Calculated properties

Compound, System, Theory, Remark, "Desorption rate constant at 200 °C, log10(k/s⁻¹)", "Desorption rate constant at 300 °C, log10(k/s⁻¹)", "Desorption rate constant at 400 °C, log10(k/s⁻¹)"
Al(N(CH3)2)2Cl adsorbed on Al/Cu-terminated η2-CuAl(001) (axes b < c < a), -, detailed balance with unit sticking on r2SCAN+rVV10//rev-vdW-DF2, the same calculation in rev-vdW-DF2 missed its lab check on binding energies, -14.9, -8.8, -4.6
AlH2Cp adsorbed on Al/Cu-terminated θ-CuAl2(101), -, detailed balance with unit sticking on RPBE//rev-vdW-DF2, the same calculation in rev-vdW-DF2 missed its lab check on binding energies, 12.1, 13.0, 13.6
Al(CH3COCHCOCH3)Cl2 on the Al-terminated (100) facet of NiAl, acac: acetylacetonate, detailed balance with unit sticking on rev-vdW-DF2, this method missed its lab check on binding energies; an adsorbate has partly split, -18.0, -11.4, -6.9
AlCpI2 adsorbed on Al-terminated Ni2Al3(10-11), -, detailed balance with unit sticking on rev-vdW-DF2, "this method missed its lab check on binding energies; an adsorbate's ring lies on the surface, and has nearly left its metal; some starts fell apart, so it may be short-lived", -10.8, -5.6, -2.0